Q: What does PET-OMAD-S+D3(BJ) (machine-learned potential) give for monoclinic TeS2 (space group C2)?
A: The νH is 0.275, the longitudinal sound velocity vl (polycrystalline) is 3.674 km s⁻¹, the transverse wave speed cT in a polycrystalline solid is 2.048 km s⁻¹ and the θD^el is 241.4 K.

Q: What does PBEsol give for cubic CuScSr2O6 (space group Fm-3m)?
A: The νH is 0.298, the longitudinal sound velocity vl (polycrystalline) is 6.609 km s⁻¹, the transverse wave speed cT in a polycrystalline solid is 3.543 km s⁻¹ and the θD^el is 515.3 K.